Calculated properties

Formula & Symmetry & Theory & Wavenumber of the most intense infrared band [cm-1] & Infrared intensity I_IR of the strongest IR-active phonon [km/mol] & sum of infrared (IR) band intensities [km/mol] & Highest LO frequency of the IR-active modes [cm-1] \\
\hline
tetragonal BiAgOSe & P4/nmm, no. 129 & DFT (r2SCAN) & 234 & 1812 & 4142 & 484 \\
tetragonal Na4OBr2 & I4/mmm, no. 139 & DFT (r2SCAN) & 413 & 436 & 1294 & 449 \\